Simulation summary

At the r²SCAN ΔSCF on r²SCAN+rVV10 geometries level, a surface Ti atom (bonded to 6 O; 1.5 Å below the adsorbate-free surface's top heavy atom) beside intact adsorbed Si(nPr)Cl3 on hydroxylated anatase TiO2(001), with 4.7 terminal OH per nm² (coverage 0.78 per nm²) (remark: its lab check passed, but had no case like this; the real surface's full reconstruction is left out; less sure for a transition metal in a compound) shows an initial-state part of the Ti 2p3/2 shift (relative to the substrate's own line) of -0.41 eV.